* SrMn2O4 [Cmmm]: r2SCAN meta-GGA heat of formation -2.29 eV atom⁻¹
* Na3As-type potassium arsenide: HSE06 hybrid DFT heat of formation -0.36 eV atom⁻¹ [experimental value: formation enthalpy -186.2 kJ/mol, or -0.4825 eV/atom (298 K)]
* Cr3O4 [I41/amd]: r2SCAN+U heat of formation -2.18 eV atom⁻¹ [experimental value: Cr3O4 (phase not stated): formation enthalpy -1417.5 kJ/mol (298 K)]
* NaRuP₂O₈ [No. 148]: r2SCAN meta-GGA heat of formation -1.92 eV atom⁻¹